First-principles data

When Rb3CaY3Se7 (R3m) is calculated with r2SCAN+rVV10, the net magnetic moment is 0.00 μB/atom.
We ran r2SCAN+U on Cu3Fe5O12 (Im-3) and found that its volume is 9.8 Å³/atom.
When Mg4Ag7Ga5 (P-43m) is calculated with DFT (PBE), the volume is 17.9 Å³/atom.
When Tl3Fe3O3(AsO4)2 (C2) is calculated with r2SCAN meta-GGA, the formation energy is -1.36 eV/atom.